First-principles data

[HSE] LiOH·H2O (P1): computed band gap = 6.66 eV
[GGA-PBE] LaAgPb (F-43m): magnetic moment = 0.00 μB per atom
[GGA-PBE] PrIrSi3 (I4mm) (remark: 4f moments left out): magnetic moment = 0.00 μB per atom
[r²SCAN] CsAcMgTe3 (Cmcm): magnetic moment = 0.00 μB per atom
[GGA-PBE] MgB12S6 (R-3m), no spin: formation energy = -0.31 eV per atom
[r²SCAN+rVV10] Nb4O5Cl8 (P2): density = 3.24 g/cm³, cohesive energy = 5.21 eV/atom
[r²SCAN] Tl4TeO5 (P-1): electronic permittivity by r2SCAN = 6.77
[r²SCAN+U] kieserite-type CoSO4·H2O: largest atomic moment = 2.63 μB, magnetisation = 0.00 T, lead of parallel spins over the best other order = -6 meV per magnetic atom
[r²SCAN] KFeH3 (P63/mmc) (remark: the magnetic order is undecided): largest atomic moment = 1.95 μB, magnetisation = 0.39 T, size of the spin polarisation at Fermi level = 47 %, lead of parallel spins over the best other order = 2 meV per magnetic atom
[r²SCAN+D4] GeS2Br6F6 (P-1): computed least direct gap = 2.46 eV
[r²SCAN] Mo5As4 (I4/m): bulk modulus = 161 GPa
[HSE] BeHfO3 (R-3c): computed band gap = 6.41 eV